First-principles data

crystal  space group  method  bulk modulus [GPa]
CdHgZnS3  P3m1  r²SCAN  63